Calculated properties

HSEsol predicts that a (11$\bar{2}$0)-oriented Hf$_3$ScC$_2$S$_2$ surface in P3m1, trigonal (t$_{film}$ = 8.4 Å) has a calculated band gap of 0.0 eV.
HSE06 gives a film, in (0001) orientation, of iridium (Ir) (thickness ≈ 13 Å, Ru substituted for the outermost Ir) a WF of 5.0 eV.
PBEsol predicts that the (100) surface of AuAsO3 in C2/m (7.3 Å film) has a WF of 5.8 eV.
r2SCAN+D3(BJ)-ATM gives a (0001)-oriented Zn$_4$Cu$_2$Mg surface in R$\bar{3}$m, rhombohedral (t$_{film}$ = 6.2 Å) an E$_{surf}$ of 1.3 J m⁻².
PBEsol predicts that bismuth on the indium site (6-fold site) in In$_3$Pt$_2$ in P$\bar{3}$m1, trigonal (substituted fraction x = 1/18) has a lattice parameter a of 4.581 Å, a lattice parameter c of 5.550 Å, a mean dopant–neighbour distance over the 6 closest atoms of 2.898 Å and a volume change per atom of 1.818 %.
HSE06 gives Tl2MnCl2Br4 in I4/mmm an E$_{form}$ of -0.9 eV/atom.
rev-vdW-DF2 predicts that the neutral silver vacancy in Cu$_6$AgPt in P4/mmm, tetragonal (32 atoms per supercell, pure elements as reference) (remark: doubtful: it includes the strain energy of another functional's geometry) has a defect formation energy of 1.1 eV.
PET-OMat-S (machine-learned potential) gives ordered In$_{0.8}$Al$_{0.2}$P$_{0.6}$Sb$_{0.4}$ in I$\bar{4}$m2, tetragonal an E$_{form}$ of -0.2 eV/atom.
HISS gives Zn$_2$Rb$_2$OS$_2$ in C2/m, monoclinic a calculated largest energy gap near the Fermi level of 4.070 eV and a calculated occupied-unoccupied gap of 4.070 eV.
r2SCAN predicts that lithium on the palladium site in PdRh$_7$ in Fm$\bar{3}$m, cubic (substituted fraction x = 1/4) has a lattice parameter a of 7.618 Å, a mean dopant–neighbour distance over the 12 closest atoms of 2.660 Å and a volume change per atom of -0.736 %.
r2SCAN+rVV10 predicts that a (110)-oriented Ir$_4$Mg surface in I4/m, tetragonal (t$_{film}$ = 8.6 Å) has an E$_{surf}$ of 3.6 J m⁻².
r2SCAN+D3(BJ)-ATM predicts that a nanosheet of RuLi$_2$Br$_6$ in P$\bar{3}$1m, trigonal (2L) (remark: doubtful: the run may have ended in a false, metastable or unconverged electronic or spin state) has a WF of 6.5 eV.
PET-OMat-S (machine-learned potential) gives the (101) surface of CeRuSiH in P4/nmm (10.7 Å film) an E$_{surf}$ of 1.7 J m⁻².
r2SCAN predicts that a (001)-oriented trirutile Cr$_2$TeO$_6$ surface (t$_{film}$ = 18.3 Å) has an EA of 6.1 eV.
PBEsol gives BaSrZn6In in P3m1 a K$_0$ of 48 GPa.
MS2 gives a neutral titanium-on-zirconium antisite defect (site 1 of 2) in Ti$_3$Zr$_4$N$_7$ in P$\bar{1}$, triclinic (28-site supercell) an electronic density of states near the Fermi level (within about 0.4 eV) of 0.395 states/eV per atom.
HSE06 predicts that a neutral germanium-on-antimony antisite defect in Sc$_2$GeSb$_2$Te$_7$ in P$\bar{3}$m1, trigonal (36 atoms per supercell, pure elements as reference) (remark: doubtful: it includes the strain energy of another functional's geometry) has a defect formation energy of 0.5 eV.
BEEF-vdW gives AgS$_2$ in Pa$\bar{3}$, cubic an electronic density of states near the Fermi level (within about 0.4 eV) of 0.483 states/eV per atom.
HSE06 predicts that MnSc$_2$MgO$_6$ in R$\bar{3}$, rhombohedral has a calculated band gap of 4.1 eV.
HSE06 gives a (001)-oriented Ag$_2$Au$_6$Mn surface in C2/m, monoclinic (t$_{film}$ = 16.4 Å) (remark: doubtful: it includes the strain energy of another functional's geometry) an E$_{surf}$ of 1.0 J m⁻².
r2SCAN+rVV10 predicts that the neutral aluminum vacancy in AlKRbF$_5$ in Pmmm, orthorhombic (32 atoms per supercell, pure elements as reference) has a defect formation energy of 18.0 eV.
GAM predicts that aluminum on the tin site in WSnO$_5$ in C2, monoclinic (substituted fraction x = 1/4) has a net spin magnetisation per cell of 1 μB and a maximum site-projected spin moment of 0.649 μB.
r2SCAN+rVV10 predicts that In substituting for Mn in MnS in I-4m2 (1 in 16) has a net spin magnetisation per cell of 4 μB and a maximum site-projected spin moment of 4.251 μB.
PBEsol gives niobium on the tantalum site in MoTaN in P4/nmm, tetragonal (substituted fraction x = 1/8) an electronic density of states near the Fermi level (within about 0.4 eV) of 0.287 states/eV per atom.